DFT results

Calculations on a monoclinic ZrO2(11-1)/cubic CsPbF3(100) junction with r²SCAN+rVV10 with HSE06 band edges yield a VBO (ZrO2 − CsPbF3) of -1.68 eV.
Calculations on P21/c La2SiO5(010) on Pa-3 MgSe2(100) with r²SCAN+rVV10 with HSE06 band edges yield a VBO (La2SiO5 − MgSe2) of -1.92 eV and a CBO (La2SiO5 − MgSe2) of 1.66 eV.
Calculations on I4/mmm Bi2O2Se(112) on Cm ScAl3N4(010) [wurtzite (11-20)] with r²SCAN+rVV10 with HSE06 band edges yield a VBO (Bi2O2Se − ScAl3N4) of 0.81 eV.
With r²SCAN+rVV10 with HSE06 band edges, we obtain for a tetragonal CdSnAs2(100)/cubic CdSe(100) junction, lattice match 3 (remark: not checked against measurements) a VBO (CdSnAs2 − CdSe) of 0.65 eV and a CBO (CdSnAs2 − CdSe) of -0.55 eV.
With r²SCAN+rVV10 with HSE06 band edges, we obtain for a tetragonal InGaAs2(112) [zincblende (110)]/orthorhombic InVO4(001) junction a VBO (InGaAs2 − InVO4) of 2.73 eV and a CBO (InGaAs2 − InVO4) of -1.36 eV.
With r²SCAN+rVV10 with HSE06 band edges, we obtain for a monoclinic ScAl3N4(010) [wurtzite (11-20)]/tetragonal ZrO2(100) junction a VBO (ScAl3N4 − ZrO2) of 1.69 eV and a CBO (ScAl3N4 − ZrO2) of 1.03 eV.
Calculations on a tetragonal Ba4As2O(101)/tetragonal Ba2ZnN2(101) junction with r²SCAN+rVV10 with HSE06 band edges yield a VBO (Ba4As2O − Ba2ZnN2) of 0.59 eV and a CBO (Ba4As2O − Ba2ZnN2) of 0.54 eV.
Calculations on a trigonal La2O3(01-11)/trigonal Ac2O3(01-11) junction with r²SCAN+rVV10 with HSE06 band edges yield a VBO (La2O3 − Ac2O3) of -0.17 eV and a CBO (La2O3 − Ac2O3) of 0.22 eV.
With HSE06 hybrid DFT, we obtain for I-42d CuInSe2(101) on I-42d ZnGeAs2(101), fit 2 (remark: this method missed its lab check) a VBO (CuInSe2 − ZnGeAs2) of -0.19 eV and a CBO (CuInSe2 − ZnGeAs2) of -0.50 eV.
Calculations on F-43m ZnS(110) on Fm-3m Mg2Sn(110) with r²SCAN+rVV10 with HSE06 band edges yield a VBO (ZnS − Mg2Sn) of -1.70 eV and a CBO (ZnS − Mg2Sn) of 1.67 eV.
With r²SCAN+rVV10 with HSE06 band edges, we obtain for an orthorhombic LaCrO3(100)/cubic CdTe(110) junction a VBO (LaCrO3 − CdTe) of -1.37 eV and a CBO (LaCrO3 − CdTe) of 1.75 eV.
With r²SCAN+rVV10, we obtain for a tetragonal AgInSe2(110)/tetragonal InGaAs2(112) [zincblende (110)] junction, lattice match 2 (remark: not checked against measurements) a VBO (AgInSe2 − InGaAs2) of -0.40 eV and a CBO (AgInSe2 − InGaAs2) of -0.29 eV.